one Au adatom on strained Mo(110) (εxx = εyy = +1.5%) by r2SCAN+rVV10 → distance to the closest Mo atom at the transition state for the easiest surface hop 2.63 Å, adatom height at the transition state of the easiest hop, relative to the clean surface's outermost atom 2.17 Å, net atomic charge from Bader analysis at the saddle of the easiest hop -0.55 e, abs(ms) of the adatom from Hirshfeld partitioning, saddle point of the lowest-barrier hop 0.00 Bohr magnetons